Computed values

When O interstitial in low-density amorphous InGaZnO₄ (5.53 g/cm³) (mean across sites) is calculated with HSE06 (relaxed in HSE06) + transition-state theory with r2SCAN prefactors (remark: a learned potential made the glass; not checked against measurements; it may sooner change its charge at most sites; a lower hop is often missed), the log10 ν for the lowest-barrier O–O bond handover to another pair of O, ν in s⁻¹, q = 0, at 100 °C is -7.4, the log10 ν for the lowest-barrier O–O bond handover to another pair of O, ν in s⁻¹, q = 0, at 250 °C is -1.5 and the log10 ν for the lowest-barrier O–O bond handover to another pair of O, ν in s⁻¹, q = 0, at 400 °C is 1.8. When interstitial O in amorphous In-Zn oxide (In:Zn = 1:2) (mean over sites) is calculated with HSE06 + transition-state theory with r2SCAN prefactors (remark: a learned potential made the glass; not checked against measurements; it may sooner change its charge at some sites; a lower hop is often missed), the log10 Γ for the lowest-barrier hop of the extra oxide ion, Γ in s⁻¹, q = -2, 100 °C is 2.4, the log10 Γ for the lowest-barrier hop of the extra oxide ion, Γ in s⁻¹, q = -2, 250 °C is 5.5 and the log10 Γ for the lowest-barrier hop of the extra oxide ion, Γ in s⁻¹, q = -2, 400 °C is 7.2. When interstitial O in amorphous In-Ga-Zn-O with an In:Ga:Zn atomic ratio of 1:4:1 (mean across sites) is calculated with DD-PBE0 + transition-state theory with r2SCAN prefactors (remark: a learned potential made the glass; not checked against measurements; it may sooner change its charge at some sites; a lower hop is often missed; leaves out hops that are too fast for the theory, which lowers the mean), the log10 Γ for the lowest-barrier hop of the extra oxide ion, Γ in s⁻¹, q = -2, 100 °C is 0.1, the log10 Γ for the lowest-barrier hop of the extra oxide ion, Γ in s⁻¹, q = -2, 250 °C is 3.7 and the log10 Γ for the lowest-barrier hop of the extra oxide ion, Γ in s⁻¹, q = -2, 400 °C is 5.8. When interstitial H in amorphous In-Al-Zn-O with an In:Al:Zn atomic ratio of 3:1:2 (mean across sites) is calculated with HISS + transition-state theory with r2SCAN prefactors (remark: a learned potential made the glass; not checked against measurements; in r2SCAN it would probably ionise first at some sites), the log10 of the jump rate in Hz at 100 °C, lowest-barrier H hop between metal neighbours, charge state -1 is 2.2, the log10 of the jump rate in Hz at 250 °C, lowest-barrier H hop between metal neighbours, charge state -1 is 5.3 and the log10 of the jump rate in Hz at 400 °C, lowest-barrier H hop between metal neighbours, charge state -1 is 7.0. We ran HSE06 (relaxed in HSE06) + transition-state theory with r2SCAN prefactors on interstitial F in amorphous In-Ga-Zn oxide (In:Ga:Zn = 3:1:2) (mean over sites) (remark: a learned potential made the glass; not checked against measurements; a lower hop is often missed; one hop doesn't show how mobile it is) and found that its log10 of the F hopping rate in s⁻¹ over the lowest barrier, charge state -1, at 100 °C is -1.0, its log10 of the F hopping rate in s⁻¹ over the lowest barrier, charge state -1, at 250 °C is 3.0 and its log10 of the F hopping rate in s⁻¹ over the lowest barrier, charge state -1, at 400 °C is 5.2. We ran HISS + transition-state theory with r2SCAN prefactors on interstitial H in amorphous In-Hf-Zn-O with an In:Hf:Zn atomic ratio of 3:1:2 (mean across sites) (remark: a learned potential made the glass; not checked against measurements) and found that its log₁₀ Γ (Γ in s⁻¹), minimum-barrier O-to-O proton hop, charge +1, T = 100 °C is 4.6 and its log₁₀ Γ (Γ in s⁻¹), minimum-barrier O-to-O proton hop, charge +1, T = 250 °C is 7.0. We ran r2SCAN + transition-state theory on interstitial fluorine in amorphous gallium zinc oxide (Ga:Zn = 1:5) (mean across sites) (remark: a learned potential made the glass; not checked against measurements; a lower hop is often missed; one hop doesn't show how mobile it is) and found that its log10 of the F hopping rate in s⁻¹ over the lowest barrier, charge state -1, at 100 °C is 2.2, its log10 of the F hopping rate in s⁻¹ over the lowest barrier, charge state -1, at 250 °C is 5.2 and its log10 of the F hopping rate in s⁻¹ over the lowest barrier, charge state -1, at 400 °C is 6.8. We ran HISS + transition-state theory with r2SCAN prefactors on an O vacancy holding one H in amorphous In2O3 (in cells of 150 atoms) (mean over sites) (remark: a learned potential made the glass; not checked against measurements; only 5 of 12 sites gave a value; in r2SCAN it would probably ionise first at some sites) and found that its log10 rate constant (s⁻¹) at 100 °C for transfer of H from metal to oxygen forming OH, lowest-barrier path, charge state +1 is -3.4, its log10 rate constant (s⁻¹) at 250 °C for transfer of H from metal to oxygen forming OH, lowest-barrier path, charge state +1 is 1.4 and its log10 rate constant (s⁻¹) at 400 °C for transfer of H from metal to oxygen forming OH, lowest-barrier path, charge state +1 is 4.1.